Simulation summary

1. In0.25Ga0.75N/Al0.6875Ga0.3125N on GaN(0001): HSE06 + spin-orbit coupling conduction band step from In₀.₂₅Ga₀.₇₅N to Al₀.₆₈₇₅Ga₀.₃₁₂₅N 1.48 eV, theoretical bandgap of In₀.₂₅Ga₀.₇₅N 2.30 eV, theoretical bandgap of Al₀.₆₈₇₅Ga₀.₃₁₂₅N 4.45 eV
2. cadmium telluride/Cd₀.₈₇₅Mg₀.₁₂₅Se₀.₃₇₅Te₀.₆₂₅ heterojunction on a (001) CdTe substrate: HSE06 + spin-orbit coupling conduction band step from CdTe to Cd₀.₈₇₅Mg₀.₁₂₅Se₀.₃₇₅Te₀.₆₂₅ -0.207 eV, valence band step from Cd₀.₈₇₅Mg₀.₁₂₅Se₀.₃₇₅Te₀.₆₂₅ to CdTe 0.174 eV, theoretical bandgap of CdTe 1.27 eV, theoretical bandgap of Cd₀.₈₇₅Mg₀.₁₂₅Se₀.₃₇₅Te₀.₆₂₅ 1.23 eV